{"formula": "In4Al2P3Sb3", "sg": "P3m1", "case": "uniaxially strained by -1.6% along [11-20]", "xc": "DFT-r2SCAN", "mean lateral strain ε_lat [%]": 0.441}
{"formula": "Sc3Pd2Ni", "sg": "P4/mmm", "case": "uniaxially strained by -3% along [110]", "xc": "DFT-r2SCAN", "mean lateral strain ε_lat [%]": 1.033}